| Formula | Case | Functional | Remark | Result |
|---|---|---|---|---|
| ferroelectric o-phase (Pca21) HfO2 (001) layer between two grounded N-terminated VN (111) contacts | tFE = 8 cation layers, B1-VN strained to the FE lattice, abrupt monodomain model, P vs. cubic fluorite | PBEsol on r2SCAN+rVV10 geometries | not checked against measurements; an electrode reconstructed | internal electric field along the film normal (positive along the polarization) 8.5 MV/cm |
| wurtzite AlN with Mg on 25% of the cation sites and Ta on 12.5% of the cation sites | (0001) film at +3% biaxial strain, one quasi-random Al30Mg12Ta6N48 cell | DFT (r2SCAN) | the same calculation in r2SCAN+rVV10 missed its lab check | ε∞,⊥ 4.79; ion-clamped dielectric constant parallel to c 5.17 |